[MACE-MPA-0 (machine-learned potential)] FeCu4Se3S (Cm): G_VRH = 27.71 GPa, Hill Young's modulus EH = 71.26 GPa, highest phonon frequency at q = 0 for the cell used in the calculation = 288.8 cm⁻¹, mixing energy relative to FeCu4S4 and FeCu4Se4 in the I-42m structure = 2.495 meV per atom, Poisson's ratio from the Hill-averaged bulk and shear moduli = 0.286, aggregate compressional wave velocity VP = 4.058 km s⁻¹